First-principles data

## VN (P-6m2), Mo migration by the interstitial mechanism
optB86b-vdW on r2SCAN geometries results
remark: not checked against measurements; a lower path may be missing
migration barrier (within the (001) plane): 2.47 eV
upper bound on the migration barrier (in all three dimensions): 3.09 eV
solution energy at the highest saddle (against bulk Mo): 12.82 eV
migration barrier as a true interstitial, never resting on a host atom's site: 1.42 eV